DFT results

crystal	system	theory	quadrupolar coupling constant C_Q of ¹¹⁵In [MHz]	site spin magnetisation (Voronoi-cell integration) [electrons]
bixbyite indium sesquioxide	vacancy-Ga pair (VIn–GaIn), charge 0, spin 1/2, on the In site with 6 O at a mean 2.19 Å and the In site with 6 O at a mean 2.19 Å, about C1 symmetry, nucleus: In with 6 O at 2.13 to 2.44 Å, 3.28 Å from the atom with the most spin	r2SCAN on HSE06 geometries	197	-0.001